Simulation summary

r2SCAN predicts that boron subphosphide (Cmcm) has a net spin moment of 0.00 Bohr magnetons per atom.
r2SCAN predicts that a (111)-oriented AuBe surface (P213) has a surface formation energy of 1.24 J/m2.